Computed values

With hybrid DFT (HSE06), we obtain for InKTe2 (space group No. 140) a computed E_g^dir of 2.07 eV, a computed E_g (with SOC) of 1.64 eV, a density ρ of 4.79 g/cm³ and an energy relative to the most stable decomposition products of -64 meV/atom.

Calculations on LaNa6Sb3 (space group No. 166) with DFT (r2SCAN) yield a formation enthalpy of -0.7 eV per atom.

With r²SCANh, we obtain for ReNb10AlSr8Tl4O40 (space group No. 83) a net magnetization of 0.0 μ_B/atom.

Calculations on huttonite (ThSiO4) with DFT (r2SCAN) yield a density ρ of 7.21 g/cm³, an energy relative to the most stable decomposition products of 13 meV/atom and a cohesive energy E_c of 7.28 eV per atom. In experiments on it, the density is 7.1 g/cm³ (huttonite).